Computed values

| Compound | Symmetry | Method | net magnetization [μB/atom] |
|---|---|---|---|
| Pb2InI5 | I4/mcm | r2SCAN+rVV10 | 0.0 |
| antiperovskite Ni3GaN | - | r²SCAN | 0.0 |
| Ti2CO | R-3m | r²SCAN | 0.0 |
| YNiN | P4_2/mmc | r²SCAN | 0.0 |